First-principles data

According to HSE06, intermetallic Ti4Nb4Ir in I4/mmm, #139 has a density of states within about 0.2 eV of the Fermi energy of 1.057 states/eV per atom.

At the r2SCAN level, intermetallic CoPt2Cu in I4/mmm, #139 shows a density of states within about 0.2 eV of the Fermi energy of 0.907 states/eV per atom, an average Fermi velocity of 3.695 10⁵ m/s, a spin polarization P close to the Fermi level of -62.35 % and a highest spin magnetic moment among all atomic sites of 2.180 Bohr magnetons.

At the HSE12s level, the (11-20) surface of kotulskite (PdTe) in P63/mmc (6.2 Å film) (remark: doubtful) shows a density of states within about 0.2 eV of the Fermi energy of 0.338 states/eV per atom.

At the PBEsol level, Ir in R-3m, #166 shows a density of states within about 0.2 eV of the Fermi energy of 1.037 states/eV per atom and an average Fermi velocity of 5.504 10⁵ m/s.

According to optB88-vdW, hafnium molybdenum nitride (HfMoN) in P4/nmm, #129 has a density of states within about 0.2 eV of the Fermi energy of 0.378 states/eV per atom.

At the MS-PBEl level, Mo2AsS2 in P2_1/m, #11 shows a density of states within about 0.2 eV of the Fermi energy of 0.337 states/eV per atom.

According to AM05, the (11-20) face of strontium lanthanum platinum arsenide (SrLaPt2As2) in P-3m1, #164 (thickness t = 6.4 Å) has a density of states within about 0.2 eV of the Fermi energy of 0.849 states/eV per atom.

According to rVV10, CoTeI in Pmmn, #59 has a density of states within about 0.2 eV of the Fermi energy of 0.528 states/eV per atom, a Hill shear modulus of 20.96 GPa, an E_VRH of 51.80 GPa and a Poisson's ratio ν_H in the Hill approximation of 0.236.